DFT results

Within HSE06-D3(BJ)//r²SCAN+rVV10 with a ωB97M-V cluster correction, the reaction In-O-H* + SiCl4 → In-O-SiCl3* + HCl (next cycle's ligand exchange; following O-H* + InMe3 → O-InMe2* + CH4 and then O-InMe2* + H2O → O-InMe(OH)* + CH4 and then O-InMe(OH)* + H2O → O-In(OH)2* + CH4; the grafted In is bonded to one O and one OH of the surface) on SiO2(101) (α-cristobalite, 4.9 single silanols/nm²) (A_cell = 1.63 nm²) (remark: r2SCAN+rVV10 missed its lab check on barriers; a lower path may exist; other bonds change too; the starting surface has a lower form) is found to have an E_a from an intermediate of 1.39 eV, an energy of the transition state with respect to the infinitely separated reactants of -0.17 eV and a ΔE‡_rev (from an intermediate) of 1.36 eV.
The etch step (*Ge)2(*GeCl)GeCl + Br(g) → (*Ge)2GeBrCl + *GeCl• (Br• breaking the Ge-Ge dimer bond) on (2×1) Ge(100) with Cl on every dimer atom, one each (1.28 nm² slab cell) was studied in r²SCAN+rVV10 (remark: this method missed its lab check on barriers; no saddle was found; semilocal DFT tends to lower or remove radicals' barriers; the barrier from the intact adsorbed state is unknown), where its activation energy from the initial state equals 0.00 eV.